Compound; Symmetry; Case; Method; Remark; Result
wurtzite AlAs; P63mc, no. 186; Sn atom occupying an Al lattice site, 1 of 24 replaced; r²SCAN0; doubtful; net spin magnetization integrated over the cell 1 μB
rhombohedral indium gallium nitride InGa5N6; R3, no. 146; neutral vacant Ga site (site 2 of 3), supercell size: 24 atoms; optB88-vdW; -; "net spin magnetization integrated over the cell 3 μB; largest local magnetic moment (spin contribution) 0.642 μB"
rhombohedral ordered Ge1.5Si1.5N4; R3, no. 146; Sb atom occupying a Ge lattice site, 1 of 6 replaced; r2SCAN meta-GGA; -; "net spin magnetization integrated over the cell 0.999 μB; largest local magnetic moment (spin contribution) 0.213 μB"
InGaAlP3; P3m1; Si substituting for P (next to 1 Ga and 3 In), 1 in 12; SCAN; doubtful: the moment doesn't fit the electron count, so bands are partly filled on this k-mesh; "net spin magnetization integrated over the cell 0.559 μB; largest local magnetic moment (spin contribution) 0.097 μB"
tetragonal ordered Ge0.5Si2.5N4; I-4, no. 82; O atom occupying a N lattice site (next to 1 Ge and 2 Si), 1 of 16 replaced; revPBE; -; "net spin magnetization integrated over the cell 1 μB; largest local magnetic moment (spin contribution) 0.406 μB"
Ge5HfN8; I-4; Al substituting for Ge (site 2 of 2), 1 in 10; DFT (PBEsol); doubtful; net spin magnetization integrated over the cell 1 μB
trigonal ordered Ga0.5Al0.5P; P3m1, no. 156; neutral vacant Al site (site 3 of 3), supercell size: 36 atoms; DFT (PBEsol); doubtful; net spin magnetization integrated over the cell 0.974 μB
K2PtBr4; P4/mmm; neutral Pt-on-Br antisite, under +2.4% of biaxial strain in the (001) plane (on the ordered crystal's own axes), 28-atom cell; DFT (PBE); -; "net spin magnetization integrated over the cell 1 μB; largest local magnetic moment (spin contribution) 0.589 μB"
tetragonal barium tin fluoride BaSnF4; P4/nmm, no. 129; neutral vacant F site (next to 1 Sn), supercell size: 24 atoms; vdW-DF-cx; doubtful; "net spin magnetization integrated over the cell 0.333 μB; largest local magnetic moment (spin contribution) 0.147 μB"
chalcopyrite MgSiP2; I-42d, no. 122; In atom occupying a Si lattice site, 25% In doping; DFT (PBEsol); doubtful; "net spin magnetization integrated over the cell 0.273 μB; largest local magnetic moment (spin contribution) 0.026 μB"
B2 KCl; Pm-3m; Se substituting for Cl, 1 in 16; r2SCAN meta-GGA; -; net spin magnetization integrated over the cell 0.995 μB
Ge5SiN8; I-4; Bi substituting for Ge (site 2 of 2), 1 in 10; r2SCAN meta-GGA; -; "net spin magnetization integrated over the cell 0.926 μB; largest local magnetic moment (spin contribution) 0.141 μB"
trigonal ordered Mg0.75Zn0.25O; P3m1, no. 156; Au atom occupying a Zn lattice site, 1 of 4 replaced; r2SCAN meta-GGA; -; "net spin magnetization integrated over the cell 0.999 μB; largest local magnetic moment (spin contribution) 0.352 μB"
AgO4I; I-42m; S substituting for I, 1 in 4; DFT-LDA; doubtful; "net spin magnetization integrated over the cell 0.000 μB; largest local magnetic moment (spin contribution) 0.000 μB"
rhombohedral ordered LaGa0.5Al0.5O3; R-3, no. 148; Ge atom occupying a Ga lattice site, 1 of 4 replaced; DFT (PBE); -; "net spin magnetization integrated over the cell 0.999 μB; largest local magnetic moment (spin contribution) 0.343 μB"
SD-Li2PNO2; -; C atom occupying a N lattice site, 12.5% C doping; r²SCAN+D4; -; "net spin magnetization integrated over the cell 1 μB; largest local magnetic moment (spin contribution) 0.370 μB"
wurtzite BP; -; neutral vacant B site, supercell size: 36 atoms; DFT (PBE); doubtful: the moment doesn't fit the electron count, so bands are partly filled on this k-mesh; "net spin magnetization integrated over the cell 0.621 μB; largest local magnetic moment (spin contribution) 0.190 μB"
tetragonal ordered Hf0.5Zr0.5O2; I41/a, no. 88; N atom occupying an O lattice site, 6.25% N doping; DFT (PBEsol); -; "net spin magnetization integrated over the cell 1 μB; largest local magnetic moment (spin contribution) 0.595 μB"
rhombohedral ordered Hg0.5Zn0.5S; R3m, no. 160; neutral vacant Hg site, supercell size: 28 atoms; DFT (PBEsol); doubtful: the moment doesn't fit the electron count, so bands are partly filled on this k-mesh; "net spin magnetization integrated over the cell 0.527 μB; largest local magnetic moment (spin contribution) 0.039 μB"
CuPt-ordered InGaP2; R3m; Pb substituting for In, 1 in 7; DFT (PBE); doubtful; "net spin magnetization integrated over the cell 0.411 μB; largest local magnetic moment (spin contribution) 0.044 μB"
monoclinic ordered Al0.5Ga0.5B2N3; Pm, no. 6; Si atom occupying a B lattice site (site 1 of 4), 1 of 8 replaced; DFT-LDA; doubtful; "net spin magnetization integrated over the cell 0.362 μB; largest local magnetic moment (spin contribution) 0.028 μB"
Tl3VSe4; I-43m; P substituting for Se, 6.25% P; DFT (PBEsol); -; "net spin magnetization integrated over the cell 1 μB; largest local magnetic moment (spin contribution) 0.152 μB"
ilmenite CdTiO3; -; N atom occupying an O lattice site, 8.33% N doping; DFT (PBEsol); -; "net spin magnetization integrated over the cell 0.998 μB; largest local magnetic moment (spin contribution) 0.467 μB"
T2-MgAl2C2; P-3m1, no. 164; Ag atom occupying a Mg lattice site, 1 of 9 replaced; r2SCAN meta-GGA; doubtful; "net spin magnetization integrated over the cell 0.995 μB; largest local magnetic moment (spin contribution) 0.159 μB"